1. amorphous InGaZnO4 of low density (5.53 g/cm³), In atom (with a share of the trapped electrons; neighbours O at 2.16, 2.23, 2.28 and 2.42 Å; nearest metal In at 2.86 Å; 3.99 Å from the defect) at interstitial H (charge -1; as a hydroxyl; nearest metals Zn at 2.5 Å, Zn at 2.5 Å, In at 2.6 Å, Ga at 2.7 Å and Ga at 2.9 Å): LAK ΔSCF on r²SCAN geometries (remark: not checked against measurements; a learned potential made the glass; metals trap two of the electrons, and in HSE06 such forms are almost never as stable as charge +1; without the cell's charged background, about 0.2 eV higher per unit of positive charge) In 3d BE shift vs. mean In BE of the defect-free film 0.09 eV